First-principles data

compound & symmetry & case & theory & remark & result \\
\hline
B6P & R-3m, No. 166 & - & DFT (LDA) & - & V/N 8.5 Å³/atom \\
AgPtTi & I4mm, No. 107 & - & HISS & - & calculated Eg 0.00 eV \\
ScCu3AuSn & R3m & - & PET-MAD-S 1.6 (machine-learned potential) & - & formation energy per atom -0.29 eV atom⁻¹ \\
Al3GaN4 & P-43m, No. 215 & at 10 gigapascals & DFT-PBEsol & without LO-TO splitting & highest Γ-point phonon frequency 742 cm⁻¹ \\
MgSnO3 & P21/m & - & SevenNet-0+D3(BJ) (machine-learned potential) & - & V/N 13.9 Å³/atom \\
In2HgCdF10 & P-1, No. 2 & - & SevenNet-0 (machine-learned potential) & - & polycrystalline shear modulus in the Voigt-Reuss-Hill approximation 12.63 GPa; Young's modulus (Voigt–Reuss–Hill average) 32.47 GPa; Poisson's ratio νH in the Hill approximation 0.286; isotropic aggregate VP 2.861 km s⁻¹; vt (polycrystal) 1.567 km s⁻¹; θD from elastic constants 202.7 K \\
YLaSb2B2N2 & P4mm, No. 99 & - & DFT-PBEsol & without LO-TO splitting & highest Γ-point phonon frequency 1441 cm⁻¹ \\
Be2Ge2P3Sb & C2, No. 5 & - & DFT-HSE06 & - & min. optical phonon freq. at Γ (imag. as negative) 115.0 cm⁻¹ \\
Cd4PbSe5 & Imm2, No. 44 & +3.6% [100]/[010] shear strain & DFT-HSE06 & - & calculated smallest valence-to-conduction band gap at the same k-point 2.158 eV; energy difference ΔE with respect to the unstrained lattice 0.907 meV/atom; shear stress τ 0.261 GPa \\
PbSn6Si3 & R3m, No. 160 & in the Sn6GeSi3 lattice & OFR2 & - & electronic density of states near the Fermi level (within about 0.2 eV) 0.166 states/eV per atom \\
SnZrTiS6 & Cm, No. 8 & -0.8% (001) biaxial strain & r²SCAN+D3(BJ) & - & calculated Eg 0.73 eV \\
Sc2SiGeSe6 & R3, No. 146 & -4.5% (0001) biaxial strain & r²SCAN+D3(BJ) & - & strain perpendicular to the (0001) plane 2.772 % \\
Pt2TaZn & Pmm2, No. 25 & - & optB88-vdW & - & electronic density of states near the Fermi level (within about 0.2 eV) 0.564 states/eV per atom; Fermi velocity averaged over the Fermi surface 4.717 10⁵ m/s \\
Pt4Ta & I4/m, No. 87 & - & AM05 & doubtful: it includes the strain energy of another functional's geometry & formation energy per atom -0.56 eV atom⁻¹ \\
Ag2CaSiSTe3 & Cm, No. 8 & - & r²SCAN+rVV10 & - & V/N 28.6 Å³/atom \\
GaNb2C & R3m, No. 160 & - & DFT-HSE06 & - & formation energy per atom -0.68 eV atom⁻¹ \\
Cs2OsO2F4 & C2/m & - & DFT-PBEsol & - & V/N 18.6 Å³/atom \\
In2CuAsSe2 & I-4m2, No. 119 & +1.5% (001) biaxial strain & MACE-MPA-0 (machine-learned potential) & without LO-TO splitting & highest Γ-point phonon frequency 213 cm⁻¹ \\
Zn5Hg2STe6 & R3m, No. 160 & - & PET-OMat-S (machine-learned potential) & - & polycrystalline shear modulus in the Voigt-Reuss-Hill approximation 17.04 GPa; Young's modulus (Voigt–Reuss–Hill average) 44.76 GPa; C11 62.68 GPa; C12 27.91 GPa; C13 24.72 GPa; C33 81.58 GPa \\
GaB2N2P & I-4m2, No. 119 & at 3 gigapascals & DFT-PBEsol & - & min. optical phonon freq. at Γ (imag. as negative) 221.5 cm⁻¹; directionally averaged lattice thermal conductivity κL at 300 K 61.15 W/mK; κph(300 K) perpendicular to the c axis 72.17 W/mK; direction-averaged lattice contribution to the thermal conductivity at 300 K with every element isotopically pure 65.36 W/mK \\
ZnCa2O3 & Immm, No. 71 & - & DFT-r2SCAN & - & effective mass of electrons 0.63 m0 \\
Mn2CoSn & F-43m & +2% biaxial strain in the (111) plane & DFT-HSE06 & - & V/N 15.8 Å³/atom \\
CdZnBa2 & P4/mmm, No. 123 & - & DFT-HSE06 & - & formation energy per atom -0.22 eV atom⁻¹ \\
Zr4Ti2N3 & Cm, No. 8 & in the Ti2Nb4N3 lattice & DFT-r2SCAN & - & electron-phonon resistivity at 300 K 123.5 μΩ·cm \\